Computed values

At the LDA level, Cd3Pr in #166 (biaxially strained by -1% in the (0001) plane) (remark: doubtful) shows a density of states within about 0.4 eV of the Fermi level of 2.280 states/eV per atom.

According to PBE, TaSn in #187 has a density of states within about 0.4 eV of the Fermi level of 1.167 states/eV per atom.

At the PW91 level, Ti6SeS5 in #187 (+1.5% equibiaxial strain in (0001), other strain components zero) shows a density of states within about 0.4 eV of the Fermi level of 0.631 states/eV per atom.

At the r2SCAN level, Sn5Si7 in #8 shows a density of states within about 0.4 eV of the Fermi level of 0.059 states/eV per atom.

According to PBEsol, CoAgCu in #156 (under +3% shear between [11-20] and [0001]) has a density of states within about 0.4 eV of the Fermi level of 0.847 states/eV per atom, a largest spin moment on one atom of 1.640 μB, an energy relative to the unstrained cell of 1.761 meV/atom and a shear stress of 1.433 GPa.

According to PBE, HfWCo2Si2 in #26 has a density of states within about 0.4 eV of the Fermi level of 0.525 states/eV per atom.

According to PBEsol, Co3Al2GeO8 in #44 (uniaxial strain ε = -0.75% along [100]) (remark: doubtful) has a density of states within about 0.4 eV of the Fermi level of 0.426 states/eV per atom and a spin polarisation near the Fermi level of -3.24 %.

At the PBE level, NbW3S4Se4 in #6 (uniaxial strain ε = +0.75% along [010]) shows a density of states within about 0.4 eV of the Fermi level of 0.240 states/eV per atom.

According to r2SCAN, ordered Hf0.375Ti0.625Si in #25 (under 5 GPa) has a density of states within about 0.4 eV of the Fermi level of 0.453 states/eV per atom.

According to PBEsol, In3GaN2As2 in #115 has a density of states within about 0.4 eV of the Fermi level of 0.177 states/eV per atom.

At the PBEsol level, Nb3V3S8 in #6 (+2.4% equibiaxial strain in (100), other strain components zero) shows a density of states within about 0.4 eV of the Fermi level of 0.538 states/eV per atom, an energy relative to the unstrained cell of 13.85 meV/atom and a mean in-plane stress, positive in tension of 5.145 GPa.

At the LDA level, Ti2VSnSe8 in P-3m1 (-3.6% biaxial strain in the (0001) plane, other dimensions held) shows a density of states within about 0.4 eV of the Fermi level of 0.446 states/eV per atom, a spin polarisation near the Fermi level of 7.53 % and a largest spin moment on one atom of 0.618 μB.

According to r2SCAN, Sc5RuN6 in #164 has a density of states within about 0.4 eV of the Fermi level of 0.262 states/eV per atom.

At the PBE+D3(BJ) level, Li2CuS2 in #115 (P-4m2-type order, 33% pairs of dissimilar atoms) (remark: doubtful) shows a density of states within about 0.4 eV of the Fermi level of 0.598 states/eV per atom.

At the vdW-DF-cx level, AlB7Sb8 in #187 (remark: doubtful) shows a density of states within about 0.4 eV of the Fermi level of 0.101 states/eV per atom.

According to LDA, Zr3Ti5Si8 in Pmm2 (at 2 GPa) has a density of states within about 0.4 eV of the Fermi level of 0.592 states/eV per atom.